Relaxed structures from a DFT study of Ta(NMe2)5 adsorbed on bare NiSi(010), in the setting Pnma, whose b is the shortest axis

They can include metastable forms and reference structures, such as a clean host or a free molecule. Learned potentials proposed many of the starting structures, and made any amorphous part.

A slab (C10H30N5Ni80Si80Ta), relaxed in r2SCAN+rVV10 with the first 64 atoms held:
206
Lattice="15.057 0 0 -1.2938 15.0013 0 0 0 31" pbc="T T F"
Si 0.959 0.353 5
Si 8.488 0.353 5
Si 4.033 0.986 5
Si 11.562 0.986 5
Ni 6.283 1.199 5
Ni 13.811 1.199 5
Ni 0.978 2.612 5
Ni 8.506 2.612 5
Si 4.4 4.103 5
Si 11.929 4.103 5
Si -0.054 4.736 5
Si 7.474 4.736 5
Ni 2.195 4.949 5
Ni 9.724 4.949 5
Ni 4.419 6.363 5
Ni 11.947 6.363 5
Si 0.312 7.853 5
Si 7.841 7.853 5
Si 3.386 8.487 5
Si 10.915 8.487 5
Ni 5.636 8.699 5
Ni 13.165 8.699 5
Ni 0.331 10.113 5
Ni 7.859 10.113 5
Si 3.753 11.604 5
Si 11.282 11.604 5
Si -0.701 12.237 5
Si 6.827 12.237 5
Ni 1.548 12.45 5
Ni 9.077 12.45 5
Ni 3.772 13.863 5
Ni 11.3 13.863 5
Ni 2.463 1.138 6.674
Ni 9.991 1.138 6.674
Ni 4.686 2.551 6.674
Ni 12.215 2.551 6.674
Si 6.936 2.764 6.674
Si 14.464 2.764 6.674
Si 2.482 3.398 6.674
Si 10.01 3.398 6.674
Ni 5.904 4.888 6.674
Ni 13.432 4.888 6.674
Ni 0.599 6.302 6.674
Ni 8.127 6.302 6.674
Si 2.848 6.515 6.674
Si 10.377 6.515 6.674
Si 5.922 7.148 6.674
Si 13.451 7.148 6.674
Ni 1.816 8.639 6.674
Ni 9.344 8.639 6.674
Ni 4.04 10.052 6.674
Ni 11.568 10.052 6.674
Si 6.289 10.265 6.674
Si 13.818 10.265 6.674
Si 1.835 10.898 6.674
Si 9.363 10.898 6.674
Ni 5.257 12.389 6.674
Ni 12.785 12.389 6.674
Ni -0.048 13.802 6.674
Ni 7.48 13.802 6.674
Si 2.201 14.015 6.674
Si 9.73 14.015 6.674
Si 5.275 14.649 6.674
Si 12.804 14.649 6.674
Si 8.359 0.461 8.195
Si 11.712 0.872 8.195
Si 11.801 4.223 8.179
Si 0.081 4.604 8.184
Si 0.173 7.983 8.171
Si 3.523 8.38 8.18
Si 3.64 11.72 8.192
Si 6.947 12.124 8.194
Ni 11.893 6.458 8.341
Ni 5.74 8.66 8.344
Ni 9.168 12.404 8.347
Si 1.07 0.282 8.445
Si 3.944 1.063 8.447
Ni 13.948 1.151 8.421
Ni 6.215 1.273 8.367
Ni 1.072 2.552 8.382
Ni 8.452 2.698 8.354
Si 4.48 4.038 8.406
Si 7.416 4.812 8.412
Ni 2.297 4.88 8.409
Ni 9.666 5.034 8.373
Ni 4.504 6.307 8.385
Si 7.934 7.798 8.423
Si 10.84 8.57 8.422
Ni 13.093 8.786 8.352
Ni 7.947 10.063 8.365
Ni 0.275 10.216 8.357
Si 11.365 11.546 8.421
Si -0.761 12.329 8.416
Ni 1.495 12.536 8.378
Ni 11.397 13.81 8.376
Ni 3.72 13.952 8.351
Ni 10.009 1.128 9.61
Ni 12.235 2.581 9.597
Ni 13.451 4.885 9.595
Ni 0.564 6.328 9.581
Ni 1.823 8.643 9.588
Ni 4.044 10.066 9.622
Ni 5.277 12.378 9.634
Ni 7.466 13.81 9.628
Si 10.096 3.358 9.89
Si 2.783 6.628 9.877
Si 13.505 7.128 9.897
Si 6.265 10.333 9.915
Si 1.931 10.862 9.895
Si 9.681 14.081 9.891
Si 5.348 14.614 9.915
Si 14.502 2.874 10.008
Ni 4.66 2.604 10.217
Si 6.958 2.672 10.169
Ni 5.989 4.89 10.225
Si 10.426 6.472 10.158
Si 5.884 7.198 10.155
Ni 11.545 10.118 10.239
Si 13.825 10.135 10.159
Si 9.278 10.93 10.166
Ni 12.857 12.377 10.228
Si 2.265 13.926 10.184
Si 12.79 14.675 10.207
Ni 2.544 1.075 10.341
Si 2.207 3.325 10.282
Ni 8.126 6.38 10.251
Ni 9.417 8.639 10.254
Ni -0.046 13.874 10.291
Si 4.041 4.518 11.366
Ni 1.854 5.308 11.445
Ni 13.513 1.514 11.477
Ni 8.863 2.349 11.503
Si 12.12 3.79 11.508
Si 14.599 5.037 11.55
Ni 12.308 6.095 11.525
Ni 5.34 9.03 11.524
Ni 0.702 9.811 11.497
Si -0.274 11.897 11.502
Ni 8.778 12.786 11.526
Ni 4.154 13.569 11.544
Si 8.766 0.018 11.583
Si 4.463 0.698 11.632
Ni 6.651 0.986 11.624
Si 11.219 1.198 11.558
Si 7.842 4.463 11.614
Ni 10.03 4.776 11.565
Ni 4.194 6.705 11.556
Si 0.558 7.51 11.562
Ni 13.495 8.476 11.63
Si 3.027 8.723 11.559
Ni 7.64 10.424 11.617
Si 4.031 11.25 11.597
Si 10.971 11.945 11.621
Ni 1.913 12.226 11.606
Si 6.479 12.449 11.593
Ni 11.076 14.164 11.568
Si 7.55 8.202 11.664
Si 11.281 8.222 11.672
Si 0.655 0.728 11.83
Ni 0.646 3.001 11.975
H 13.298 13.409 12.973
H 3.234 3.535 13.227
H 0.685 13.356 13.538
H 3.077 1.841 13.639
N 0.693 0.041 13.689
H 13.638 2.742 13.709
H 1.531 14.885 13.728
C 13.331 14.07 13.84
H 12.375 14.597 13.893
C 2.783 2.843 13.957
N 1.33 3.01 14.001
H 1.673 5.107 14.021
C 0.651 14.327 14.048
C 1.112 4.352 14.588
H 0.062 4.632 14.56
H 12.199 2.457 14.7
C 13.176 2.955 14.678
H 13.013 4.038 14.735
H 13.476 13.471 14.737
H 3.241 3.077 14.924
H 0.687 14.127 15.128
Ta 0.557 1.452 15.366
H 3.635 0.75 15.589
H 1.469 4.383 15.63
N 14.02 2.485 15.765
H 12.842 0.281 16.076
H 12.007 13.605 16.38
N 14.868 0.016 16.619
C 3.404 1.182 16.559
N 2.044 1.7 16.622
H 4.126 1.983 16.747
C 12.169 14.642 16.702
H 12.369 2.569 17.053
C 13.444 2.78 17.064
H -0.768 13.077 17.075
H 3.556 0.412 17.327
H 13.573 3.841 17.309
C -0.716 14.109 17.453
H 0.333 14.398 17.492
H 11.813 14.712 17.738
H 13.904 2.173 17.842
C 1.782 2.289 17.927
H 0.822 2.8 17.948
H 2.553 3.031 18.16
H -1.111 14.087 18.478
H 1.79 1.526 18.716

A slab (C10H30N5Ni80Si80Ta), relaxed in r2SCAN+rVV10 with the first 64 atoms held:
206
Lattice="15.057 0 0 -1.2938 15.0013 0 0 0 31" pbc="T T F"
Si 0.959 0.353 5
Si 8.488 0.353 5
Si 4.033 0.986 5
Si 11.562 0.986 5
Ni 6.283 1.199 5
Ni 13.811 1.199 5
Ni 0.978 2.612 5
Ni 8.506 2.612 5
Si 4.4 4.103 5
Si 11.929 4.103 5
Si -0.054 4.736 5
Si 7.474 4.736 5
Ni 2.195 4.949 5
Ni 9.724 4.949 5
Ni 4.419 6.363 5
Ni 11.947 6.363 5
Si 0.312 7.853 5
Si 7.841 7.853 5
Si 3.386 8.487 5
Si 10.915 8.487 5
Ni 5.636 8.699 5
Ni 13.165 8.699 5
Ni 0.331 10.113 5
Ni 7.859 10.113 5
Si 3.753 11.604 5
Si 11.282 11.604 5
Si -0.701 12.237 5
Si 6.827 12.237 5
Ni 1.548 12.45 5
Ni 9.077 12.45 5
Ni 3.772 13.863 5
Ni 11.3 13.863 5
Ni 2.463 1.138 6.674
Ni 9.991 1.138 6.674
Ni 4.686 2.551 6.674
Ni 12.215 2.551 6.674
Si 6.936 2.764 6.674
Si 14.464 2.764 6.674
Si 2.482 3.398 6.674
Si 10.01 3.398 6.674
Ni 5.904 4.888 6.674
Ni 13.432 4.888 6.674
Ni 0.599 6.302 6.674
Ni 8.127 6.302 6.674
Si 2.848 6.515 6.674
Si 10.377 6.515 6.674
Si 5.922 7.148 6.674
Si 13.451 7.148 6.674
Ni 1.816 8.639 6.674
Ni 9.344 8.639 6.674
Ni 4.04 10.052 6.674
Ni 11.568 10.052 6.674
Si 6.289 10.265 6.674
Si 13.818 10.265 6.674
Si 1.835 10.898 6.674
Si 9.363 10.898 6.674
Ni 5.257 12.389 6.674
Ni 12.785 12.389 6.674
Ni -0.048 13.802 6.674
Ni 7.48 13.802 6.674
Si 2.201 14.015 6.674
Si 9.73 14.015 6.674
Si 5.275 14.649 6.674
Si 12.804 14.649 6.674
Si 8.364 0.469 8.19
Si 11.685 0.87 8.192
Si 11.799 4.225 8.194
Si 0.082 4.618 8.181
Si 0.189 7.97 8.188
Si 3.516 8.37 8.187
Si 3.627 11.723 8.186
Si 6.955 12.129 8.191
Ni 13.906 1.156 8.345
Ni 3.72 13.961 8.344
Si 1.046 0.302 8.415
Si 3.968 1.074 8.425
Ni 6.224 1.283 8.364
Ni 1.072 2.561 8.369
Ni 8.454 2.704 8.353
Si 4.491 4.04 8.424
Si 7.41 4.818 8.424
Ni 2.299 4.903 8.351
Ni 9.664 5.037 8.384
Ni 4.504 6.307 8.356
Ni 11.876 6.469 8.391
Si 7.935 7.8 8.422
Ni 5.736 8.655 8.359
Ni 13.097 8.784 8.387
Ni 7.949 10.063 8.376
Ni 0.275 10.21 8.361
Si -0.768 12.324 8.419
Ni 9.174 12.4 8.359
Ni 1.489 12.535 8.379
Ni 11.385 13.804 8.373
Si 10.833 8.584 8.452
Si 11.374 11.523 8.454
Ni 10.003 1.129 9.63
Ni 12.211 2.56 9.619
Ni 13.458 4.865 9.596
Ni 0.602 6.309 9.614
Ni 1.835 8.625 9.613
Ni 4.034 10.066 9.613
Ni 5.265 12.395 9.608
Ni 7.468 13.825 9.625
Si 14.433 2.83 9.905
Si 10.087 3.358 9.901
Si 2.82 6.583 9.908
Si 13.54 7.101 9.886
Si 6.246 10.357 9.904
Si 1.926 10.859 9.9
Si 9.692 14.092 9.902
Si 5.342 14.63 9.909
Si 6.967 2.683 10.166
Si 2.411 3.437 10.169
Ni 5.969 4.876 10.244
Ni 8.115 6.375 10.239
Si 10.42 6.523 10.22
Si 5.802 7.152 10.155
Si 13.82 10.202 10.161
Si 9.278 10.931 10.175
Ni 12.85 12.4 10.24
Ni -0.046 13.899 10.238
Si 2.255 13.97 10.16
Si 12.734 14.694 10.162
Ni 2.544 1.145 10.255
Ni 4.674 2.627 10.257
Ni 9.413 8.649 10.322
Ni 11.537 10.114 10.351
Ni 13.517 1.534 11.525
Ni 8.859 2.349 11.519
Ni 1.897 5.284 11.524
Ni 12.319 6.088 11.46
Si 7.477 8.23 11.534
Ni 5.313 9.037 11.507
Ni 0.665 9.837 11.479
Si -0.284 11.983 11.528
Ni 8.773 12.791 11.507
Ni 4.134 13.595 11.527
Si 8.73 0.028 11.586
Si 0.662 0.714 11.639
Ni 6.612 1.004 11.615
Si 11.215 1.2 11.582
Ni 0.759 2.932 11.601
Si 12.173 3.777 11.56
Si 7.847 4.462 11.609
Ni 10.048 4.771 11.571
Si -0.41 4.952 11.568
Ni 4.178 6.678 11.628
Si 0.535 7.515 11.57
Ni 13.473 8.502 11.563
Si 3.011 8.695 11.585
Ni 7.611 10.45 11.62
Si 4.009 11.269 11.574
Si 10.973 11.97 11.624
Ni 1.901 12.265 11.582
Si 6.458 12.494 11.555
Ni 11.083 14.18 11.594
Si 4.408 0.722 11.66
Si 4.095 4.455 11.654
Si 11.244 8.265 11.882
H 9.89 6.182 13.363
H 8.083 10.832 13.495
H 13.522 11.252 13.519
H 8.799 7.541 13.62
N 10.875 8.036 13.751
H 12.111 6.287 13.852
C 9.745 7.106 13.949
H 12.982 7.813 14.021
H 9.243 12.888 14.127
C 12.058 7.301 14.279
H 8.439 9.313 14.348
H 12.118 11.963 14.315
C 8.34 10.388 14.485
C 13.052 11.425 14.498
H -0.416 9.262 14.627
H 9.675 6.823 14.999
N 9.557 10.99 14.978
H 7.486 10.594 15.144
H 13.72 12.069 15.083
C 9.429 12.431 15.109
N 12.817 10.154 15.162
H 11.974 7.193 15.368
C 14.061 9.503 15.528
H 10.338 12.864 15.525
Ta 10.957 9.808 15.656
H 8.584 12.678 15.763
H 13.881 8.577 16.075
H -0.378 10.162 16.15
H 8.198 8.421 16.313
N 10.248 8.351 16.797
H 8.73 6.904 17.041
C 8.868 7.993 17.058
H 13.262 11.466 17.17
N 11.219 10.984 17.252
H 12.174 8.158 17.633
H 11.171 6.706 17.749
H 9.17 10.776 17.727
C 12.375 11.7 17.749
H 12.217 12.788 17.713
C 11.15 7.803 17.79
H 8.552 8.35 18.047
C 10.081 11.221 18.129
H 9.903 12.297 18.252
H 10.854 8.104 18.804
H 12.572 11.44 18.798
H 10.257 10.802 19.129

A slab (C10H30N5Ni80Si80Ta), relaxed in r2SCAN+rVV10 with the first 64 atoms held:
206
Lattice="15.057 0 0 -1.2938 15.0013 0 0 0 31" pbc="T T F"
Si 0.959 0.353 5
Si 8.488 0.353 5
Si 4.033 0.986 5
Si 11.562 0.986 5
Ni 6.283 1.199 5
Ni 13.811 1.199 5
Ni 0.978 2.612 5
Ni 8.506 2.612 5
Si 4.4 4.103 5
Si 11.929 4.103 5
Si -0.054 4.736 5
Si 7.474 4.736 5
Ni 2.195 4.949 5
Ni 9.724 4.949 5
Ni 4.419 6.363 5
Ni 11.947 6.363 5
Si 0.312 7.853 5
Si 7.841 7.853 5
Si 3.386 8.487 5
Si 10.915 8.487 5
Ni 5.636 8.699 5
Ni 13.165 8.699 5
Ni 0.331 10.113 5
Ni 7.859 10.113 5
Si 3.753 11.604 5
Si 11.282 11.604 5
Si -0.701 12.237 5
Si 6.827 12.237 5
Ni 1.548 12.45 5
Ni 9.077 12.45 5
Ni 3.772 13.863 5
Ni 11.3 13.863 5
Ni 2.463 1.138 6.674
Ni 9.991 1.138 6.674
Ni 4.686 2.551 6.674
Ni 12.215 2.551 6.674
Si 6.936 2.764 6.674
Si 14.464 2.764 6.674
Si 2.482 3.398 6.674
Si 10.01 3.398 6.674
Ni 5.904 4.888 6.674
Ni 13.432 4.888 6.674
Ni 0.599 6.302 6.674
Ni 8.127 6.302 6.674
Si 2.848 6.515 6.674
Si 10.377 6.515 6.674
Si 5.922 7.148 6.674
Si 13.451 7.148 6.674
Ni 1.816 8.639 6.674
Ni 9.344 8.639 6.674
Ni 4.04 10.052 6.674
Ni 11.568 10.052 6.674
Si 6.289 10.265 6.674
Si 13.818 10.265 6.674
Si 1.835 10.898 6.674
Si 9.363 10.898 6.674
Ni 5.257 12.389 6.674
Ni 12.785 12.389 6.674
Ni -0.048 13.802 6.674
Ni 7.48 13.802 6.674
Si 2.201 14.015 6.674
Si 9.73 14.015 6.674
Si 5.275 14.649 6.674
Si 12.804 14.649 6.674
Si 8.366 0.462 8.199
Si 11.686 0.876 8.197
Si 11.812 4.213 8.197
Si 0.065 4.625 8.199
Si 0.191 7.971 8.194
Si 3.507 8.378 8.195
Si 3.633 11.718 8.197
Si 6.947 12.129 8.197
Ni 11.897 6.451 8.35
Ni 5.729 8.658 8.348
Si 1.049 0.296 8.42
Si 3.966 1.065 8.429
Ni 13.91 1.155 8.366
Ni 6.224 1.275 8.362
Ni 1.059 2.562 8.364
Ni 8.453 2.7 8.364
Si 4.484 4.042 8.425
Si 7.414 4.814 8.419
Ni 2.287 4.9 8.368
Ni 9.669 5.028 8.373
Ni 4.5 6.312 8.373
Si 7.928 7.801 8.42
Si 10.849 8.568 8.424
Ni 13.105 8.778 8.361
Ni 7.943 10.066 8.367
Ni 0.28 10.209 8.365
Si 11.365 11.543 8.422
Si -0.764 12.32 8.42
Ni 9.168 12.406 8.352
Ni 1.493 12.528 8.367
Ni 11.38 13.809 8.358
Ni 3.719 13.954 8.363
Ni 10.007 1.124 9.632
Ni 12.216 2.564 9.635
Ni 13.446 4.883 9.638
Ni 0.583 6.32 9.627
Ni 1.829 8.645 9.632
Ni 4.034 10.066 9.63
Ni 5.272 12.384 9.636
Ni 7.47 13.815 9.638
Si 14.444 2.848 9.935
Si 10.097 3.361 9.906
Si 2.802 6.602 9.904
Si 13.518 7.121 9.913
Si 6.255 10.332 9.911
Si 1.922 10.889 9.934
Si 9.695 14.081 9.912
Si 5.35 14.629 9.923
Si 6.957 2.672 10.174
Si 2.377 3.404 10.18
Ni 5.979 4.89 10.237
Ni 8.124 6.38 10.243
Si 10.422 6.453 10.161
Si 5.857 7.186 10.16
Si 13.837 10.162 10.16
Si 9.289 10.932 10.164
Ni 12.849 12.373 10.24
Ni -0.064 13.863 10.241
Si 2.234 13.918 10.18
Si 12.69 14.654 10.157
Ni 2.531 1.118 10.256
Ni 4.669 2.614 10.254
Ni 9.419 8.637 10.251
Ni 11.55 10.123 10.252
Ni 13.508 1.512 11.512
Ni 8.859 2.349 11.506
Ni 1.895 5.281 11.5
Ni 12.299 6.097 11.53
Ni 5.343 9.026 11.526
Ni 0.673 9.842 11.512
Ni 8.781 12.777 11.53
Ni 4.123 13.599 11.519
Si 8.735 0.021 11.589
Si 0.623 0.696 11.564
Ni 6.607 0.998 11.642
Si 11.202 1.196 11.594
Si 12.165 3.77 11.589
Si 4.096 4.473 11.572
Si 7.86 4.471 11.587
Ni 10.055 4.763 11.593
Si -0.411 4.963 11.591
Ni 4.201 6.681 11.592
Si 0.552 7.518 11.588
Si 7.543 8.197 11.64
Si 11.285 8.216 11.647
Ni 13.491 8.495 11.622
Si 3.035 8.701 11.587
Ni 7.648 10.413 11.604
Si 4.017 11.267 11.582
Si -0.33 11.94 11.58
Si 10.975 11.948 11.646
Si 6.485 12.428 11.577
Ni 11.063 14.17 11.625
Si 4.391 0.712 11.65
Ni 0.749 2.921 11.677
Ni 1.886 12.248 11.678
H 1.62 2.566 13.473
H 6.001 3.241 13.48
H 1.776 13.01 13.471
H 0.987 14.601 13.601
H 6.542 1.589 13.881
H 3.232 3.168 13.916
C 1.218 13.705 14.181
C 6.274 2.566 14.311
C 2.286 2.835 14.341
H 5.821 13.791 14.25
H 0.288 13.169 14.424
H 4.156 13.212 14.379
H 0.554 0.897 14.775
H 7.181 2.985 14.771
H 1.787 3.681 14.835
C 5.005 13.578 14.957
H 4.649 4.477 15.072
N 2.464 1.71 15.21
N 5.199 2.434 15.258
N 1.998 14.002 15.327
H 7.916 0.541 15.57
C 1.163 1.215 15.636
H 2.624 11.99 15.576
H 5.358 12.77 15.616
N 4.653 14.763 15.707
Ta 4.189 0.772 15.839
C 4.895 3.729 15.842
H 0.596 2.006 16.145
C 2.175 12.816 16.148
C 7.147 0.313 16.321
H 1.267 0.369 16.315
H 5.761 4.113 16.4
H 4.048 3.666 16.527
H 1.206 12.461 16.525
H 6.923 1.227 16.873
H 2.822 13.022 17.001
H 6.293 14.589 17.019
H 2.468 2.374 17.745
N 3.982 0.911 17.8
H 4.159 14.487 18.287
C 3.058 1.815 18.468
C 4.748 0.154 18.778
H 2.371 1.257 19.117
H 3.602 2.53 19.1
H 5.311 0.826 19.439
H 2.787 14.554 19.41

A slab (C10H30N5Ni80Si80Ta), relaxed in r2SCAN+rVV10 with the first 64 atoms held:
206
Lattice="15.057 0 0 -1.2938 15.0013 0 0 0 31" pbc="T T F"
Si 0.959 0.353 5
Si 8.488 0.353 5
Si 4.033 0.986 5
Si 11.562 0.986 5
Ni 6.283 1.199 5
Ni 13.811 1.199 5
Ni 0.978 2.612 5
Ni 8.506 2.612 5
Si 4.4 4.103 5
Si 11.929 4.103 5
Si -0.054 4.736 5
Si 7.474 4.736 5
Ni 2.195 4.949 5
Ni 9.724 4.949 5
Ni 4.419 6.363 5
Ni 11.947 6.363 5
Si 0.312 7.853 5
Si 7.841 7.853 5
Si 3.386 8.487 5
Si 10.915 8.487 5
Ni 5.636 8.699 5
Ni 13.165 8.699 5
Ni 0.331 10.113 5
Ni 7.859 10.113 5
Si 3.753 11.604 5
Si 11.282 11.604 5
Si -0.701 12.237 5
Si 6.827 12.237 5
Ni 1.548 12.45 5
Ni 9.077 12.45 5
Ni 3.772 13.863 5
Ni 11.3 13.863 5
Ni 2.463 1.138 6.674
Ni 9.991 1.138 6.674
Ni 4.686 2.551 6.674
Ni 12.215 2.551 6.674
Si 6.936 2.764 6.674
Si 14.464 2.764 6.674
Si 2.482 3.398 6.674
Si 10.01 3.398 6.674
Ni 5.904 4.888 6.674
Ni 13.432 4.888 6.674
Ni 0.599 6.302 6.674
Ni 8.127 6.302 6.674
Si 2.848 6.515 6.674
Si 10.377 6.515 6.674
Si 5.922 7.148 6.674
Si 13.451 7.148 6.674
Ni 1.816 8.639 6.674
Ni 9.344 8.639 6.674
Ni 4.04 10.052 6.674
Ni 11.568 10.052 6.674
Si 6.289 10.265 6.674
Si 13.818 10.265 6.674
Si 1.835 10.898 6.674
Si 9.363 10.898 6.674
Ni 5.257 12.389 6.674
Ni 12.785 12.389 6.674
Ni -0.048 13.802 6.674
Ni 7.48 13.802 6.674
Si 2.201 14.015 6.674
Si 9.73 14.015 6.674
Si 5.275 14.649 6.674
Si 12.804 14.649 6.674
Si 8.36 0.471 8.186
Si 11.689 0.867 8.186
Si 11.798 4.23 8.19
Si 0.085 4.618 8.179
Si 0.189 7.972 8.189
Si 3.514 8.373 8.189
Si 3.63 11.72 8.19
Si 6.953 12.125 8.194
Ni 13.909 1.155 8.343
Ni 3.72 13.958 8.348
Si 1.049 0.299 8.419
Si 3.966 1.071 8.424
Ni 6.221 1.283 8.364
Ni 1.074 2.56 8.367
Ni 8.452 2.705 8.35
Si 4.491 4.04 8.424
Si 7.408 4.818 8.423
Ni 2.3 4.904 8.351
Ni 9.663 5.039 8.382
Ni 4.504 6.308 8.356
Ni 11.876 6.472 8.392
Si 7.936 7.799 8.423
Ni 5.736 8.655 8.363
Ni 13.097 8.785 8.388
Ni 7.949 10.062 8.377
Ni 0.277 10.209 8.355
Si -0.763 12.323 8.418
Ni 9.175 12.395 8.367
Ni 1.492 12.534 8.371
Ni 11.387 13.8 8.374
Si 10.831 8.588 8.46
Si 11.375 11.518 8.456
Ni 10.002 1.132 9.615
Ni 12.213 2.561 9.605
Ni 13.46 4.869 9.592
Ni 0.602 6.311 9.613
Ni 1.835 8.628 9.618
Ni 4.03 10.066 9.622
Ni 5.266 12.391 9.62
Ni 7.465 13.826 9.614
Si 14.435 2.832 9.899
Si 10.089 3.357 9.893
Si 2.821 6.584 9.908
Si 13.543 7.106 9.887
Si 6.245 10.354 9.909
Si 1.915 10.866 9.903
Si 9.688 14.103 9.895
Si 5.342 14.626 9.909
Si 6.967 2.679 10.164
Si 2.413 3.436 10.168
Ni 5.97 4.874 10.244
Ni 8.113 6.372 10.237
Si 10.419 6.514 10.216
Si 5.799 7.149 10.158
Si 13.833 10.207 10.163
Si 9.271 10.919 10.186
Ni 12.863 12.401 10.241
Ni -0.046 13.89 10.242
Si 2.25 13.96 10.164
Si 12.742 14.697 10.158
Ni 2.543 1.143 10.253
Ni 4.674 2.626 10.256
Ni 9.419 8.638 10.342
Ni 11.54 10.11 10.35
Ni 13.517 1.539 11.517
Ni 8.866 2.341 11.515
Si 12.178 3.767 11.548
Ni 1.898 5.283 11.522
Ni 12.324 6.077 11.457
Si 7.474 8.228 11.535
Ni 5.312 9.031 11.511
Ni 0.67 9.843 11.49
Ni 8.768 12.801 11.491
Ni 4.133 13.596 11.53
Si 8.729 0.021 11.579
Si 0.663 0.709 11.641
Ni 6.613 1.002 11.614
Si 11.206 1.227 11.576
Ni 0.76 2.926 11.597
Si 7.847 4.451 11.606
Ni 10.049 4.761 11.568
Si -0.404 4.946 11.56
Ni 4.176 6.676 11.631
Si 0.547 7.518 11.568
Ni 13.479 8.502 11.573
Si 3.011 8.694 11.589
Ni 7.601 10.446 11.632
Si 3.992 11.271 11.579
Si -0.309 11.987 11.593
Si 10.982 12.015 11.564
Ni 1.885 12.264 11.59
Si 6.458 12.487 11.576
Ni 11.079 14.213 11.59
Si 4.409 0.72 11.654
Si 4.096 4.452 11.655
Si 11.259 8.221 11.902
H 9.615 6.314 13.189
H 9.829 10.305 13.432
H 13.511 9.754 13.575
H 12.014 6.077 13.677
H 8.075 10.355 13.714
H 8.782 7.755 13.804
N 10.903 7.912 13.816
H 12.028 10.692 13.796
C 9.66 7.12 13.94
H 12.981 7.501 14.098
C 9.065 10.648 14.129
C 12.015 7.022 14.248
H 9.086 11.744 14.161
C 12.951 10.383 14.294
H 13.558 11.28 14.471
H 9.608 6.645 14.919
H 11.899 6.75 15.303
N 9.254 10.067 15.436
N 12.687 9.683 15.526
H -0.527 8.674 15.708
H 7.235 10.226 15.984
Ta 10.875 9.164 16.061
C 13.898 9.38 16.262
H -0.572 10.293 16.424
C 8.224 10.507 16.367
H 8.243 11.597 16.488
H 8.321 7.67 16.743
H 12.187 11.743 16.837
H 8.936 6.037 17.021
N 10.397 7.553 17.08
H 13.663 8.954 17.239
C 9.04 7.088 17.318
H 8.352 10.05 17.349
H 11.359 5.727 17.503
H 12.386 7.159 17.646
C 11.377 6.778 17.817
N 11.091 10.195 17.763
C 11.707 11.516 17.786
H 10.958 12.294 17.985
H 8.781 7.157 18.383
H 12.46 11.578 18.583
H 11.179 6.814 18.895
H 10.033 8.937 19.076
C 10.487 9.924 19.053
H 9.71 10.664 19.296
H 11.24 9.981 19.851
